Computed values

- (101)-oriented alpha-cristobalite SiO2 with 4.9 Q3 Si-OH surface sites per nm², band of the skeletal bend at C bonded to three C and N (mixed with the skeletal bend at Mo bonded to three N and O; rock of CH3 bonded to C; the 2nd highest in wavenumber of 3 such; one mode per cell) at the reacting site after the step O-H* + Mo(NtBu)2(NMe2)2 → O-Mo(NtBu)2(NMe2)* + HNMe2, 1.6 nm² cell: r²SCAN+rVV10 (remark: the product may have lower forms) contribution of the assigned motion to the band 46 %
- (OH + H)/Si(100)-(2×1) with one pair on every dimer and all pairs oriented alike along the row, band of the wag of CH2 bonded to C and N (mixed with the umbrella of CH3 bonded to C; 3 modes per cell) at the reacting site after the step O-H* + Hf(NEtMe)4 → O-Hf(NEtMe)3* + HNEtMe, 1.2 nm² cell: r²SCAN+rVV10 (remark: the product may have lower forms) contribution of the assigned motion to the band 57 %